[r2SCAN+rVV10] cristobalite-like germanium(IV) selenide [I4̄2d, #122], Au in an interstitial position (remark: a lower state may be missing): number of unpaired electrons (q = +1) = 0.0, number of unpaired electrons (q = 0) = 1